{"compound": "amorphous SiO2 surface bearing 4.1 OH per square nanometre", "system": "etch step (*O)SiF3 + HF(g) + NH3(g) → *OH + NH3(g) + SiF4(g) (HF breaking the last Si-O back bond, with NH3 as the proton's relay; once the site has reacted with 2 HF), at a site where one Si atom starts bonded to F at 1.57, F at 1.57, F at 1.57, O at 1.59 Å, 1.45 nm² cell", "method": "ωB97M-V//r2SCAN+rVV10 with a CCSD(T) cluster correction", "remark": "not checked against measurements; a proton is already shared or passed in the adsorbed state; a structure isn't fully relaxed; one patch of a glass that a learned potential made; one site of one small amorphous model; the surface is metastable, as it has a lower form", "total adsorption energy of both molecules before reaction, negative if bound [eV]": -1.49}